gas-phase dissociation NEtMe → CH3NCHCH3 + H, parent molecule: ethylmethylaminyl radical | B2GP-PLYP-D3(BJ)//ωB97X-D3(BJ) (remark: not checked against measurements) | D_0 1.20 eV
reaction SiHFClI(g) → SiHClI(g) + F(g) | CCSD(T)//ωB97X-D3(BJ) (remark: not checked against measurements) | D_0 6.51 eV
gas-phase dissociation Mo(NtBu)(NMe2) → Mo(NtBu) + NMe2 | PBE0-D3(BJ)//ωB97X-D3(BJ) (remark: not checked against measurements; a ground state's spin is unsure) | D_0 3.71 eV
the gas-phase dissociation Ru(NH2) → Ru + NH2 | ωB97M-V//ωB97X-D3(BJ) (remark: not checked against measurements; an atom's spin-orbit lowering may be too small) | D_0 2.82 eV
gas-phase dissociation GaMe3(AsH3) → GaMe2(AsH3) + CH3 | ωB97M-V//ωB97X-D3(BJ) (remark: not checked against measurements) | D_0 3.28 eV
the gas-phase dissociation ZrCl(NH2)3 → Zr(NH2)3 + Cl | CCSD(T)//ωB97X-D3(BJ) (remark: not checked against measurements) | D_0 5.21 eV
reaction ZrS2(g) → ZrS(g) + S(g) | CCSD(T)//ωB97X-D3(BJ) (remark: not checked against measurements; a ground state's spin is unsure) | D_0 5.07 eV
separation of gas-phase Al(OAc) into neutral Al and OAc fragments | CCSD(T)//ωB97X-D3(BJ) (remark: not checked against measurements) | D_0 5.43 eV
the gas-phase dissociation SnMe(OH) → SnMe + OH | B2GP-PLYP-D3(BJ)//ωB97X-D3(BJ) (remark: not checked against measurements) | D_0 3.93 eV
the gas-phase dissociation iBu → iPr + CH2, parent molecule: isobutyl radical | ωB97M-V//ωB97X-D3(BJ) (remark: not checked against measurements) | D_0 4.09 eV
reaction RuI(CO)2(g) → Ru(CO)2(g) + I(g) | CCSD(T)//ωB97X-D3(BJ) (remark: not checked against measurements) | D_0 2.69 eV
the gas-phase dissociation SnOI → SnO + I | r2SCAN-D4//ωB97X-D3(BJ) (remark: not checked against measurements) | D_0 0.97 eV